Simulation summary

Formula & Space group & Theory & Result \\
\hline
monoclinic Sr(NH$_{3}$)$_{2}$Br$_{2}$ & C2/m & r2SCAN+rVV10 & conduction-band effective mass 0.42 m₀ \\
HfTiPd4Al2 & P-6m2 & DFT (r2SCAN) & shear modulus 49.5 GPa; Young's modulus E 135 GPa; Poisson's coefficient ν 0.36; density 8.99 g cm⁻³; modulus of hydrostatic compression 164 GPa; A$_{U}$ 0.65 \\
Ni2In-type CaF$_{2}$ & P6$_{3}$/mmc & DFT (r2SCAN) & nearest-neighbour bond length d(Ca–F) 2.23 Å \\
monoclinic Zr$_{2}$CoRh intermetallic & P2$_{1}$/m & DFT (r2SCAN) & Bader volume averaged over Zr sites 14.2 Å^3; Bader volume averaged over Co sites 18.1 Å^3; Bader volume averaged over Rh sites 22.1 Å^3 \\
TiCr2Mn3 & P4/mmm & DFT (r2SCAN) & Re ε$_{r}$ at 633 nm wavelength 3.0; imaginary dielectric function ε$_{2}$(633 nm) 12 \\
tetragonal ordered Na$_{1.5}$Li$_{0.5}$Te & P$\bar{4}$m2 & r2SCAN+rVV10 shifted to the HSE06 gap & static refractive index n(0) 2.06; ε$_{inf}$ 4.26; refractive index n (λ = 589 nm) 2.19; Δn (long-wavelength limit) 0.000; birefringence at 589 nm 0.000; Abbe value 11 \\
cubic double perovskite Ba$_{2}$GdNbO$_{6}$ & - & DFT (r2SCAN) & Nb 4d orbital occupancy per atom 2.6; band center ε_4d − E$_{VBM}$ of occupied Nb states -3.34 eV; O 2p orbital occupancy per atom 5.0; band center ε_2p − E$_{VBM}$ of occupied O states -1.77 eV \\
orthorhombic Nb$_{14}$WAu intermetallic & Cmmm & DFT (r2SCAN) & Bader volume averaged over Nb sites 17.2 Å^3; Bader volume averaged over W sites 20.8 Å^3; Bader volume averaged over Au sites 22.5 Å^3 \\
CsNaThTe3 & P21/m & r2SCAN+rVV10 & electric field gradient V$_{zz}$ at Cs -3.05 ×10²¹ V/m²; cesium electric field gradient (EFG) asymmetry parameter 0.18; magnitude of the Cs quadrupole coupling constant 0.253 MHz; highest NQR transition frequency for Cs 0.054 MHz; electric field gradient V$_{zz}$ at Na 0.22 ×10²¹ V/m²; sodium electric field gradient (EFG) asymmetry parameter 0.21 \\
tetragonal Nb$_{2}$Co$_{2}$Pd intermetallic & P4/mbm & DFT (r2SCAN) & maximum sphere-projected spin moment 0.76 Bohr magnetons; avg. spin splitting (VBM − 1 eV to VBM) 0.061 eV; mean spin-splitting energy over the first 1 eV of the unoccupied bands 0.069 eV; maximum current spin polarization 38 %; energy change from the most favourable altermagnetic order to the most favourable competing order 6.3 meV per magnetic atom \\
LiSr3Bi2H & Pnma & r2SCAN+rVV10 & nearest-neighbour bond length d(Li–H) 2.14 Å; nearest-neighbour bond length d(Sr–H) 2.57 Å; nearest-neighbour bond length d(Li–Bi) 2.85 Å \\
Ca3Mn2V3O12 & Ia-3d & hybrid DFT (HSE06) & largest magnitude of the magnetisation integrated over one Mn-centred atomic sphere 4.14 Bohr magnetons; largest magnitude of the magnetisation integrated over one V-centred atomic sphere 0.41 Bohr magnetons \\
trigonal Ba$_{6}$Y$_{2}$PtRu$_{3}$O$_{18}$ & P3m1 & DFT (r2SCAN) & magnetization M 0.0 Bohr magnetons per atom \\
Sc5CAs2 & Pbam & DFT (r2SCAN) & ε$_{2}$^inter(3 eV) 12; ε$_{2}$^inter(5 eV) 8.7 \\
orthorhombic C$_{3}$H$_{6}$MnN$_{4}$O$_{4}$ & Pca2$_{1}$ & r2SCAN+rVV10 & magnetization M 0.0 Bohr magnetons per atom \\
monoclinic CsCoRhS$_{3}$ (cesium cobalt rhodium sulfide) & P2$_{1}$/m & DFT (r2SCAN) & energy separation to the next valence band of the same spin 0.00 eV \\
triclinic La$_{2}$GeO$_{4}$(CO$_{3}$) & P$\bar{1}$ & DFT (r2SCAN) & Bader volume averaged over La sites 18.1 Å^3; Bader volume averaged over Ge sites 8.1 Å^3; Bader volume averaged over C sites 2.9 Å^3; Bader volume averaged over O sites 14.3 Å^3 \\
TaNb2W & P4/mmm & DFT (r2SCAN) & intraband plasma frequency 8.08 eV; Fermi velocity v$_{F}$ (rms) 6.38 ×10⁵ m/s; figure of merit ρ$_{0λ}$ 5.21 ×10⁻¹⁶ Ω m²; minimum plasma energy ħω_p 7.97 eV; maximum plasma frequency 8.14 eV; product of bulk resistivity and mean free path (ρ$_{0λ}$) along the optimal axis 5.04 ×10⁻¹⁶ Ω m² \\
orthorhombic SrCaPd$_{2}$Zn intermetallic & Imm2 & DFT (r2SCAN) & N(E$_{F}$) 0.43 per eV per atom \\
monoclinic Sr$_{2}$CuCl$_{6}$ (strontium copper chloride) & P2$_{1}$/c & r2SCAN+rVV10 & enthalpy of formation -2.2 eV per atom \\
orthorhombic Co$_{5}$Ni intermetallic & Amm2 & DFT (r2SCAN) & electric field gradient V$_{zz}$ at Ni 0.86 ×10²¹ V/m²; nickel electric field gradient (EFG) asymmetry parameter 0.72; magnitude of the Ni quadrupole coupling constant 3.39 MHz; highest NQR transition frequency for Ni 1.84 MHz \\
orthorhombic NiPt$_{3}$ intermetallic & Pmmm & DFT (r2SCAN) & elastic modulus c$_{44}$ 112 GPa; elastic modulus c$_{55}$ 62.9 GPa; elastic modulus c$_{66}$ 112 GPa \\
LiBa2B5O10 & P21/m & DFT (r2SCAN) & V/N 12 Å^3/atom \\
defect chalcopyrite ZnGa$_{2}$Te$_{4}$ & - & r2SCAN+rVV10 & average QTAIM charge of Zn 0.57 e; average QTAIM charge of Ga 0.69 e; average QTAIM charge of Te -0.48 e \\